Simulation summary

| compound | space group | system | method | remark | transition level above valence band (0/-1) [eV] | pressure coefficient of the transition level's height above the valence band (0/-1) [meV/GPa] | pressure coefficient of the transition level's depth below the conduction band (0/-1) [meV/GPa] |
|---|---|---|---|---|---|---|---|
| carbon | Fd-3m, #227 | substitutional beryllium atom, in its lowest form at each charge | DFT-HSE06 | the spin is unsure | 1.06 | -1 | 6 |